DFT results

Crystal	Symmetry	Case	Method	Remark	Result
HfRh2Ga	I4/mmm	neutral Ga vacancy, 32-atom cell	r²SCAN	-	mean outward shift of the defect site's first shell of neighbours -0.018 Å; largest shift of a host atom 0.154 Å
Pd6Bi5AsSb2	P1	two widely spaced dopants	MS-B86bl	doubtful: it includes the strain energy of another functional's geometry	interaction energy of the pair (negative for attraction) -0.162 eV
CuNi3Al6	Amm2	-	PBEsol	doubtful: the cell and its end members may not have kept one structure	energy of mixing from Ni2Al3 and Cu2Al3 in the I4/mmm structure 9.052 meV/atom
LaAg3Zn2	P63/mmc	(10-10) surface plane, thickness t = 11.8 Å	optPBE-vdW	-	work function 4.10 eV
FeSi2	Cmce	Cd substituting for Si (site 2 of 2), 6.25% Cd	r2SCAN+rVV10	-	net spin moment of the cell 2 μB; largest spin moment on one atom 1.342 μB
RbScGeBr6	P312	(11-20) surface plane, thickness t = 7.0 Å	PBEsol	-	electron affinity 3.68 eV
Pt5Ag3	Cm	neutral Pt vacancy (site 1 of 3), 32-atom cell, Pt-rich	MACE-MPA-0 (machine-learned potential)	-	formation energy 1.15 eV
ScTi2N3	Immm	(010) surface plane, thickness t = 4.3 Å	LDA	doubtful: it includes the strain energy of another functional's geometry	surface energy 1.80 J/m²
PbTi2SnO6	Amm2	Mn atom occupying a Ti lattice site, 1/8 substitution	HSE06	-	calculated widest gap near the Fermi level 1.713 eV; calculated gap between filled and empty levels 1.713 eV; net spin moment of the cell 3 μB; largest spin moment on one atom 2.543 μB
Ru2CoAl3	P4/nmm	(100) surface, 4.1 Å film	PBEsol	-	mean distance to the nearest neighbour 2.489 Å; distance between the film's outermost nuclei 2.491 Å; shortest distance between two atoms 2.471 Å
BaPdTe	-	(110) film, slab thickness of about 11 Å, indexed in the ordered cell, Ba atoms nearest the surface replaced with Sr	PBEsol	-	mean distance to the nearest neighbour 2.824 Å; height between the outermost atoms 10.12 Å; distance from a replaced site to the nearest atom of the rest of the film 3.191 Å
ordered MgSe0.5Te0.5	P4/mmm	-	r2SCAN+SOC	-	electron effective mass 0.26 electron masses